Simulation summary

r2SCAN predicts that CaTl3(111) (space group Pm-3m) (slab thickness = 22.0 Å) (remark: doubtful) has a surface energy σ of 0.41 J m⁻².

r2SCAN gives MgZn2O3 (space group P21/m) a lattice parameter along the a axis of 5.202 Å, a lattice constant b of 3.009 Å and a c-axis lattice parameter of 7.361 Å.

PBEsol predicts that a neutral Pd-on-Zn antisite in Sr2PdZn (space group R3m) (28-atom cell) has an average DOS within approximately ±0.4 eV of the Fermi level of 0.617 states/eV per atom.

r2SCAN+rVV10 predicts that a neutral Vac_V center (site 1 of 5) in V12MnAl3 (space group Pmmm) (relative to the pure elements, supercell of 32 atoms) has a ΔEf of 3.30 eV.

r2SCAN gives Hf4AuZn3 (space group Pmm2) an average DOS within approximately ±0.4 eV of the Fermi level of 0.785 states/eV per atom.

r2SCAN+D4 gives a neutral V_Ag center in AgS2 (space group Pa-3) (24 atoms per supercell) an average DOS within approximately ±0.4 eV of the Fermi level of 0.432 states/eV per atom.

HSE06 predicts that a neutral V_P center in CoPS (space group Pmn21) (24 atoms per supercell) has a computed largest Eg near the Fermi energy of 0.272 eV and a computed energy gap between occupied and unoccupied states of 0.000 eV. When undoped CoPS (pyrite-type derivative, tetragonal) is measured, the band gap is 0.4 eV (298 K).

r2SCAN+SOC predicts that HfTaNbWC4 (space group Cm) has an average DOS within approximately ±0.4 eV of the Fermi level of 0.305 states/eV per atom.